Simulation summary

We ran SevenNet-l3i5 (machine-learned potential) on Ti<sub>3</sub>MoSi<sub>4</sub> in No. 6 (biaxial ε<sub>∥</sub> = -3%, (001) plane) and found that its mean atomic volume is 14.4 Å^3/atom.
We ran GGA-PBEsol on HfZr<sub>5</sub>C<sub>3</sub>N<sub>3</sub> in No. 8 (biaxial ε<sub>∥</sub> = -1.2%, (001) plane) and found that its mean atomic volume is 12.0 Å^3/atom.